Simulation summary

Mo5Sc (C2/m, #12), (100) slab, 19.1 Å thick
functional: MACE-MPA-0 (machine-learned potential)
γ_surf: 3.13 J m-2

Gadox (Gd2O2S), (11-20) slab, 5.7 Å thick
functional: CHGNet 0.3.0 (machine-learned potential)
γ_surf: 0.84 J m-2

Cu4Pt7 (P-1, #2), (010) slab, 4.6 Å thick
functional: rMS-RPBEl
remark: doubtful: it includes the strain energy of another functional's geometry
γ_surf: 2.00 J m-2

Ga2GeTe (I-42d), (110) surface, 16.8 Å film
functional: PET-MAD-S 1.6 (machine-learned potential)
γ_surf: 0.61 J m-2